DFT results

Zn2HgSe2Te in P3m1, #156, Fe_Zn (next to 4 Se), substituted fraction x = 1/8 by r²SCAN (remark: doubtful: the run may have ended in a false, metastable or unconverged electronic or spin state) => total magnetization of the cell 4.098 μ_B